Computed values

Compound; Space group; Case; Method; Mean outward shift of the defect site's first shell of neighbours [Å]; Largest shift of a host atom [Å]
InGa2As3; P1; neutral Ga vacancy (site 1 of 4), 24-atom cell; r²SCAN; -0.183; 0.294